DFT results

RPBE//rev-vdW-DF2 predicts that the splitting of surface-bound SiCl<sub>4</sub> into adsorbed SiCl<sub>3</sub> and one chlorine adatom on the silicon-terminated (112) face of tetragonal MoSi<sub>2</sub> precovered with 7.3 nitrogen atoms per square nanometer (simulation cell of 1.24 nm² in the surface plane) (remark: not checked against measurements; the surface itself rearranges; the layer rearranges into a lower form than its reference; the layer has a lower arrangement that the search missed; may include a further rebuilding of the surface) has a ΔE<sub>r</sub> (each adsorbed species calculated separately) of -0.70 eV. r2SCAN+rVV10 gives interstitial Ga inside the layer in free-standing monolayer GaSe (remark: the same atoms are lower as another defect; such values missed their lab check) a donor level (+1/0) above E<sub>v</sub> of 1.32 eV, a donor level (+1/0) below E<sub>c</sub> of 1.27 eV, a CTL (+1/0) w.r.t. vacuum of -4.76 eV, an acceptor level (0/-1) above E<sub>v</sub> of 1.71 eV, an acceptor level (0/-1) below E<sub>c</sub> of 0.88 eV and a CTL (0/-1) w.r.t. vacuum of -4.37 eV. PBEsol ΔSCF on r2SCAN+rVV10 geometries gives an O atom (bonded to C, and to Si of the surface) of intact adsorbed EtCOOH on bare NiSi(010), in the setting Pnma, whose b is the shortest axis (coverage 0.89 per nm²) (remark: not checked against measurements; the thin slab distorts; the surface is metastable, as it has a lower form; at best metastable, as a reacted form is lower; a bond of the surface opens) a core-level O 1s binding-energy shift (relative to O bonded to C in gaseous EtCOOH, after adding the adsorbate-free surface's work function) of -1.91 eV. LAK on r2SCAN geometries gives an O atom (bonded to 3 Ga; 3.94 Å from the defect) at an O vacancy (charge 0; the missing O was bonded to 2 Ga and 1 Zn; nearest metals Ga at 1.1 Å, Zn at 2.1 Å, Ga at 2.8 Å, Ga at 3.0 Å and Ga at 3.2 Å) in amorphous InGaZnO<sub>4</sub> (a-InGaZnO<sub>4</sub>) (remark: such values missed their lab check; a learned potential made the glass) an oxygen-17 quadrupolar coupling C_Q of 5.87 MHz.